Computed values

DFT (LDA) predicts that IrPdNi4Ge4Si2 (space group I4mm, tetragonal) has a density of states within about 0.4 eV of the Fermi level of 0.480 states/eV per atom and an energy of mixing from PdNi2Ge2Si and IrNi2Ge2Si in the P4mm structure of -3.698 meV/atom. rev-vdW-DF2 predicts that Bi(Te) (site 1 of 2) in NbW3Se6Te2 (space group P3m1, trigonal) (1 in every 6 substituted) (remark: doubtful: the average over energy may be far from the value at the Fermi level itself, and can even change the other way) has a density of states within about 0.4 eV of the Fermi level of 0.418 states/eV per atom. DFT-PBEsol predicts that neutral Vac(Ge) (4-fold site) in LiLaGe2 (space group Pnma, orthorhombic) (32-atom supercell) has a density of states within about 0.4 eV of the Fermi level of 0.331 states/eV per atom. DFT-PBEsol gives Y2Ni4GeSb3 (space group P-4m2, tetragonal) a density of states within about 0.4 eV of the Fermi level of 0.479 states/eV per atom. vdW-DF3-opt2 gives Zr substituting for La (3-fold site) in La7Pt2Te2 (space group Imm2) (1 in 21) a density of states within about 0.4 eV of the Fermi level of 1.088 states/eV per atom. hybrid DFT (HSE06) gives a neutral W vacancy (site 3 of 4) in Ti2W4CN5 (space group P3m1) (48-atom cell) a density of states within about 0.4 eV of the Fermi level of 0.329 states/eV per atom. r²SCAN+SOC gives Sc4IrPt2Zn (space group R-3m, rhombohedral) a density of states within about 0.4 eV of the Fermi level of 0.497 states/eV per atom. rVV10 predicts that neutral Vac(Se) (site 3 of 8) in In6SSe8 (space group Cm, monoclinic) (45-atom supercell) has a density of states within about 0.4 eV of the Fermi level of 0.096 states/eV per atom. rev-vdW-DF2 gives neutral C(i) in Pd3NiSb8 (space group R-3, rhombohedral) (24-atom supercell) a density of states within about 0.4 eV of the Fermi level of 0.403 states/eV per atom. DFT (r2SCAN) gives Au(Pt) in Pt2Ag (space group I4/mmm, tetragonal) (1 in every 18 substituted) a density of states within about 0.4 eV of the Fermi level of 0.930 states/eV per atom. HISS gives neutral Ge(Sc) in La3Sc2Ge3 (space group P63/mcm, hexagonal) (32-atom supercell) a density of states within about 0.4 eV of the Fermi level of 0.593 states/eV per atom. LAK gives HfTiMoPd (space group P4mm) a density of states within about 0.4 eV of the Fermi level of 0.646 states/eV per atom. DFT (r2SCAN) predicts that Cu(Fe) in Fe2TlSe2 (space group I4/mmm, tetragonal) (1 in every 10 substituted) (remark: doubtful: the cells may differ in a second way, such as a distortion that only some of them made, so their differences needn't come from the stated change) has a density of states within about 0.4 eV of the Fermi level of 0.247 states/eV per atom and a spin polarisation near the Fermi level of -64.49 %. hybrid DFT (HSE06) predicts that a neutral Ru-on-Al antisite in WRu2Al (space group Fm-3m) (32-atom cell) has a density of states within about 0.4 eV of the Fermi level of 0.665 states/eV per atom. r²SCAN+rVV10 gives Zn(Al) in YAlGe (space group I4/mmm, tetragonal) (1 in every 10 substituted) a density of states within about 0.4 eV of the Fermi level of 0.370 states/eV per atom. MVS predicts that neutral Pt(Pd) in Pt2PdAl (space group P4/mbm, tetragonal) (32-atom supercell) has a density of states within about 0.4 eV of the Fermi level of 0.557 states/eV per atom. DFT-PBEsol gives Pb substituting for Sn (next to 4 Ag, 1 Au, 2 Cu and 3 Sn) in AuAg4CuSn4 (space group Pm) (12.5% Pb) a density of states within about 0.4 eV of the Fermi level of 0.330 states/eV per atom. TASK gives neutral Vac(Ti) in Ti6Al2N (space group Fm-3m, cubic) (36-atom supercell) a density of states within about 0.4 eV of the Fermi level of 0.844 states/eV per atom. MS1 predicts that Nb2Mo2S7Se (space group Pm) has a density of states within about 0.4 eV of the Fermi level of 0.483 states/eV per atom. HSE06+D3(BJ) predicts that Zr3S2Te4 (space group P3m1) has a density of states within about 0.4 eV of the Fermi level of 0.170 states/eV per atom, a shear modulus (Hill average) of 29.24 GPa, a Young's modulus (Hill average) of 70.35 GPa, an elastic constant C11 of 101.6 GPa, an elastic constant C12 of 20.27 GPa and an elastic constant C13 of 14.85 GPa. optPBE-vdW gives BaAg4Zn (space group P-6m2, hexagonal) a density of states within about 0.4 eV of the Fermi level of 0.426 states/eV per atom. HISS gives Ti3TaNb2Ru6 (space group P-3m1) a density of states within about 0.4 eV of the Fermi level of 0.549 states/eV per atom. DFT (LDA) predicts that Al(Ga) in Hf4FeGa (space group P4/mcc, tetragonal) (1 in every 4 substituted) has a density of states within about 0.4 eV of the Fermi level of 1.108 states/eV per atom. DFT (r2SCAN) gives neutral Vac(Zn) (site 4 of 5) in Y2AuZn7 (space group P-4m2, tetragonal) (30-atom supercell) a density of states within about 0.4 eV of the Fermi level of 0.506 states/eV per atom.